{"compound": "Fe2Ni5Pt4", "space_group": "C2/m", "method": "r²SCAN", "Bader volume averaged over Fe sites [Å³]": 10.1, "Bader volume averaged over Ni sites [Å³]": 10.7, "Bader volume averaged over Pt sites [Å³]": 16.6}
{"compound": "Au2Ba3Zn2", "space_group": "Immm, no. 71", "method": "r²SCAN", "Bader volume averaged over Ba sites [Å³]": 31.3, "Bader volume averaged over Au sites [Å³]": 39.2, "Bader volume averaged over Zn sites [Å³]": 24.3}
{"compound": "X2-Sc2SiO5", "space_group": "C2/c", "method": "r²SCAN", "Bader volume averaged over Sc sites [Å³]": 8.8, "Bader volume averaged over Si sites [Å³]": 2.7, "Bader volume averaged over O sites [Å³]": 14.7}
{"compound": "BC4KN4", "space_group": "I4_1/a, no. 88", "method": "r²SCAN", "Bader volume averaged over K sites [Å³]": 21.6, "Bader volume averaged over B sites [Å³]": 1.9, "Bader volume averaged over C sites [Å³]": 11.5, "Bader volume averaged over N sites [Å³]": 22.7}
{"compound": "CsO5PV", "space_group": "P2_12_12_1, no. 19", "method": "r2SCAN+U", "Bader volume averaged over Cs sites [Å³]": 36.3, "Bader volume averaged over V sites [Å³]": 8.2, "Bader volume averaged over P sites [Å³]": 2.9, "Bader volume averaged over O sites [Å³]": 17.6}
{"compound": "C3H16F7N", "space_group": "P6_3, no. 173", "method": "r2SCAN+rVV10", "Bader volume averaged over C sites [Å³]": 9.4, "Bader volume averaged over H sites [Å³]": 3.9, "Bader volume averaged over N sites [Å³]": 8.3, "Bader volume averaged over F sites [Å³]": 18.2}
{"compound": "Ag2Ga5Mg5", "space_group": "C2/m, no. 12", "method": "r²SCAN", "Bader volume averaged over Mg sites [Å³]": 7.1, "Bader volume averaged over Ag sites [Å³]": 26.3, "Bader volume averaged over Ga sites [Å³]": 27.9}
{"compound": "IrLaZn2", "space_group": "Cmcm, no. 63", "method": "r²SCAN", "Bader volume averaged over La sites [Å³]": 21.8, "Bader volume averaged over Ir sites [Å³]": 24.0, "Bader volume averaged over Zn sites [Å³]": 16.7}
{"compound": "BaCuLaS3", "space_group": "Pnma, no. 62", "method": "r2SCAN+rVV10", "Bader volume averaged over Ba sites [Å³]": 26.1, "Bader volume averaged over La sites [Å³]": 20.8, "Bader volume averaged over Cu sites [Å³]": 14.0, "Bader volume averaged over S sites [Å³]": 29.0}
{"compound": "Ge2NiSn3Y3", "space_group": "P-62m, no. 189", "method": "r²SCAN", "Bader volume averaged over Y sites [Å³]": 16.7, "Bader volume averaged over Ni sites [Å³]": 16.3, "Bader volume averaged over Sn sites [Å³]": 26.0, "Bader volume averaged over Ge sites [Å³]": 27.6}
{"compound": "C16H10BrN4O3Re", "space_group": "P-1, no. 2", "method": "r2SCAN+rVV10", "Bader volume averaged over Re sites [Å³]": 14.2, "Bader volume averaged over C sites [Å³]": 10.4, "Bader volume averaged over O sites [Å³]": 19.6, "Bader volume averaged over N sites [Å³]": 12.5, "Bader volume averaged over H sites [Å³]": 6.7, "Bader volume averaged over Br sites [Å³]": 36.5}
{"compound": "Y2NiIn2Sn4", "space_group": "Cmmm", "method": "r²SCAN", "Bader volume averaged over Y sites [Å³]": 17.3, "Bader volume averaged over Ni sites [Å³]": 15.4, "Bader volume averaged over In sites [Å³]": 24.0, "Bader volume averaged over Sn sites [Å³]": 29.8}
{"compound": "potassium germanium tribromide", "space_group": "P2_1/m, no. 11", "method": "r2SCAN+rVV10", "Bader volume averaged over K sites [Å³]": 22.1, "Bader volume averaged over Ge sites [Å³]": 21.9, "Bader volume averaged over Br sites [Å³]": 38.7}
{"compound": "Pt2InBi2", "space_group": "P21/m", "method": "r²SCAN", "Bader volume averaged over Pt sites [Å³]": 24.0, "Bader volume averaged over In sites [Å³]": 19.1, "Bader volume averaged over Bi sites [Å³]": 29.2}
{"compound": "AsBa2BrS3", "space_group": "Pnma, no. 62", "method": "r2SCAN+rVV10", "Bader volume averaged over Ba sites [Å³]": 26.5, "Bader volume averaged over As sites [Å³]": 20.8, "Bader volume averaged over S sites [Å³]": 29.4, "Bader volume averaged over Br sites [Å³]": 37.6}
{"compound": "KNa4O5Sb", "space_group": "C2/m, no. 12", "method": "r²SCAN", "Bader volume averaged over K sites [Å³]": 21.9, "Bader volume averaged over Na sites [Å³]": 8.9, "Bader volume averaged over Sb sites [Å³]": 9.9, "Bader volume averaged over O sites [Å³]": 18.1}
{"compound": "Cr2KO4", "space_group": "P2/m, no. 10", "method": "r2SCAN+U", "Bader volume averaged over K sites [Å³]": 18.5, "Bader volume averaged over Cr sites [Å³]": 7.3, "Bader volume averaged over O sites [Å³]": 13.6}
{"compound": "Ga2NiTi3", "space_group": "P4/mmm, no. 123", "method": "r²SCAN", "Bader volume averaged over Ti sites [Å³]": 11.3, "Bader volume averaged over Ni sites [Å³]": 16.6, "Bader volume averaged over Ga sites [Å³]": 19.0}
{"compound": "CrCuNi6", "space_group": "P4/mmm, no. 123", "method": "r²SCAN", "Bader volume averaged over Cr sites [Å³]": 9.6, "Bader volume averaged over Ni sites [Å³]": 11.1, "Bader volume averaged over Cu sites [Å³]": 10.6}
{"compound": "Pr5C2Br9", "space_group": "P21/c", "method": "r2SCAN+rVV10", "Bader volume averaged over Pr sites [Å³]": 21.1, "Bader volume averaged over C sites [Å³]": 16.7, "Bader volume averaged over Br sites [Å³]": 37.6}
{"compound": "Mo4PdZr9", "space_group": "P6_3/mmc, no. 194", "method": "r²SCAN", "Bader volume averaged over Zr sites [Å³]": 18.9, "Bader volume averaged over Mo sites [Å³]": 23.1, "Bader volume averaged over Pd sites [Å³]": 26.8}
{"compound": "Na2C6O4Br2·4H2O", "space_group": "P-1, no. 2", "method": "r2SCAN+rVV10", "Bader volume averaged over Na sites [Å³]": 8.5, "Bader volume averaged over H sites [Å³]": 2.0, "Bader volume averaged over C sites [Å³]": 8.2, "Bader volume averaged over O sites [Å³]": 17.5, "Bader volume averaged over Br sites [Å³]": 31.8}
{"compound": "C13H11N3O5", "space_group": "P2_1, no. 4", "method": "r2SCAN+rVV10", "Bader volume averaged over C sites [Å³]": 9.0, "Bader volume averaged over H sites [Å³]": 5.8, "Bader volume averaged over O sites [Å³]": 15.7, "Bader volume averaged over N sites [Å³]": 11.5}
{"compound": "O8Se2TlY", "space_group": "P-3m1, no. 164", "method": "r²SCAN", "Bader volume averaged over Tl sites [Å³]": 30.4, "Bader volume averaged over Y sites [Å³]": 12.6, "Bader volume averaged over Se sites [Å³]": 8.4, "Bader volume averaged over O sites [Å³]": 18.2}
{"compound": "Cs2CuPdO4", "space_group": "Amm2", "method": "r2SCAN+U", "Bader volume averaged over Cs sites [Å³]": 37.0, "Bader volume averaged over Cu sites [Å³]": 12.6, "Bader volume averaged over Pd sites [Å³]": 21.0, "Bader volume averaged over O sites [Å³]": 16.0}
{"compound": "PdPt4Ti5", "space_group": "P4/mmm, no. 123", "method": "r²SCAN", "Bader volume averaged over Ti sites [Å³]": 10.0, "Bader volume averaged over Pd sites [Å³]": 19.9, "Bader volume averaged over Pt sites [Å³]": 21.0}
{"compound": "BaCu2MgSi2", "space_group": "P-3m1, no. 164", "method": "r²SCAN", "Bader volume averaged over Ba sites [Å³]": 27.9, "Bader volume averaged over Mg sites [Å³]": 5.5, "Bader volume averaged over Cu sites [Å³]": 18.0, "Bader volume averaged over Si sites [Å³]": 23.9}
{"compound": "O6RhTeZn", "space_group": "P-31c, no. 163", "method": "r²SCAN", "Bader volume averaged over Zn sites [Å³]": 9.2, "Bader volume averaged over Rh sites [Å³]": 10.8, "Bader volume averaged over Te sites [Å³]": 8.8, "Bader volume averaged over O sites [Å³]": 11.9}
{"compound": "Ir6MoTi5", "space_group": "Immm, no. 71", "method": "r²SCAN", "Bader volume averaged over Ti sites [Å³]": 8.7, "Bader volume averaged over Mo sites [Å³]": 14.4, "Bader volume averaged over Ir sites [Å³]": 20.0}
{"compound": "silver chromium disulfide", "space_group": "R3m, no. 160", "method": "r²SCAN", "Bader volume averaged over Ag sites [Å³]": 20.8, "Bader volume averaged over Cr sites [Å³]": 9.6, "Bader volume averaged over S sites [Å³]": 21.5}
{"compound": "Ag3FrK2P2", "space_group": "R-3m, no. 166", "method": "r2SCAN+rVV10", "Bader volume averaged over Fr sites [Å³]": 40.0, "Bader volume averaged over K sites [Å³]": 21.1, "Bader volume averaged over Ag sites [Å³]": 24.5, "Bader volume averaged over P sites [Å³]": 31.6}
{"compound": "FePt2Sc", "space_group": "P4/mmm, no. 123", "method": "r²SCAN", "Bader volume averaged over Sc sites [Å³]": 9.2, "Bader volume averaged over Fe sites [Å³]": 11.7, "Bader volume averaged over Pt sites [Å³]": 20.3}